Simulation summary

calcite-type FeCO3
functional: PBE
largest single-site spin moment (m_max): 3.595 μB
lab value: ordered moment = 5 μB (calcite type, for Fe, neutron diffraction)

Ni2SbPS6 [No. 157], atomically thin sheet, 1 layer
functional: HSE06
largest single-site spin moment (m_max): 1.163 μB

NiO [No. 166], neutral Vac_Ni defect, 28-atom cell
functional: PBE
largest single-site spin moment (m_max): 1.359 μB

ScGdO3 [No. 164]
functional: r²SCAN
largest single-site spin moment (m_max): 6.811 μB

Rh4MnMgO8 [No. 216]
functional: PBE
largest single-site spin moment (m_max): 4.243 μB
E_mix (ref. MgRh2O4 and MnRh2O4, both Fd-3m): -0.548 meV atom⁻¹

ScB7N8 [Cm], neutral N vacancy (site 7 of 8), 48-atom cell
functional: PBE
largest single-site spin moment (m_max): 0.286 μB

HfZn2O4 [No. 141], N_O defect, 1 in 16
functional: PBEsol
largest single-site spin moment (m_max): 0.344 μB

FeMgF4 [No. 65]
functional: PBEsol
largest single-site spin moment (m_max): 3.668 μB

CrGaO3 [R3c]
functional: LDA
largest single-site spin moment (m_max): 3.025 μB

Te2GeO6 [P21/c], Cl substituting for O (site 2 of 3), 1 in 24
functional: PBEsol
remark: doubtful
largest single-site spin moment (m_max): 0.121 μB

Sn2VS3Se3 [No. 8], atomically thin sheet, 1 layer
functional: r2SCAN+rVV10
largest single-site spin moment (m_max): 1.229 μB

CrAlCdS4 [No. 74]
functional: WC
largest single-site spin moment (m_max): 2.798 μB
directionally averaged hole effective mass (harmonic mean): 0.986 mₑ

CrTiO4 [No. 31], (1 0 0)-oriented surface, 7.3 Å film
functional: r²SCAN
largest single-site spin moment (m_max): 2.154 μB

Cu2O [No. 224], P_O defect, 1 in 8
functional: r2SCAN+D3(BJ)
largest single-site spin moment (m_max): 0.059 μB

MnTi2Ca2O8 [No. 12], (1 1 0)-oriented surface, 10.4 Å film
functional: optB88-vdW
largest single-site spin moment (m_max): 2.660 μB

LaSO [No. 64], N_S defect, 12.5% N
functional: AM05
largest single-site spin moment (m_max): 0.433 μB